Calculated properties

We ran PW91 on a slab model of the (0001) surface of Mg$_{3}$Sn (about 13 Å thick, with indium in place of the outermost magnesium) (remark: doubtful) and found that its DOS within ~0.2 eV of E$_{F}$ is 0.451 states/eV per atom. We ran DFT-r2SCAN on a sheet of PtTe [R-3m] (1 layer) and found that its DOS within ~0.2 eV of E$_{F}$ is 0.556 states/eV per atom. We ran DFT-r2SCAN on the (010) Pt$_{5}$NiSi$_{3}$ surface [Amm2] (t$_{film}$ = 5.6 Å) and found that its DOS within ~0.2 eV of E$_{F}$ is 0.428 states/eV per atom. When the (0001) SnGe surface [P$\bar{6}$m2] (21.6 Å film with H-terminated surfaces) is calculated with DFT-PBE, the DOS within ~0.2 eV of E$_{F}$ is 0.032 states/eV per atom and the surface formation energy with respect to the bulk and H$_{2}$ molecules is 0.402 J/m². We ran DFT-r2SCAN on the (11$\bar{2}$0) CrNbC$_{2}$ surface [P$\bar{6}$m2] (t$_{film}$ = 7.3 Å) (remark: doubtful) and found that its DOS within ~0.2 eV of E$_{F}$ is 0.746 states/eV per atom. When GePbCSn [R3m] is calculated with DFT-PBEsol, the DOS within ~0.2 eV of E$_{F}$ is 0.199 states/eV per atom. We ran DFT-PBE on ZrTiN [Pmn21] and found that its DOS within ~0.2 eV of E$_{F}$ is 0.511 states/eV per atom, its shear modulus (VRH average) is 95.98 GPa and its Young's modulus E in the Hill approximation is 245.1 GPa. We ran DFT-PBEsol on TiMoS$_{4}$ [Cm] and found that its DOS within ~0.2 eV of E$_{F}$ is 0.577 states/eV per atom. We ran optB88-vdW on the (010) Zr$_{3}$CN$_{2}$ surface [Immm] (t$_{film}$ = 4.6 Å) and found that its DOS within ~0.2 eV of E$_{F}$ is 0.422 states/eV per atom. We ran DFT-r2SCAN on the (0001) Mn$_{3}$Sn surface [P6$_{3}$/mmc] (t$_{film}$ = 8.6 Å) and found that its DOS within ~0.2 eV of E$_{F}$ is 0.815 states/eV per atom, its spin polarization ratio near the Fermi energy is -44.48 % and its maximum spin magnetic moment on a single atom is 3.706 Bohr magnetons. We ran DFT (LDA) on a nanosheet of VS$_{2}$ [P$\bar{3}$m1] (3-layer slab) and found that its DOS within ~0.2 eV of E$_{F}$ is 0.677 states/eV per atom. When Ni$_{3}$Sn [Pmmn] is calculated with DFT-r2SCAN (remark: doubtful), the DOS within ~0.2 eV of E$_{F}$ is 0.602 states/eV per atom.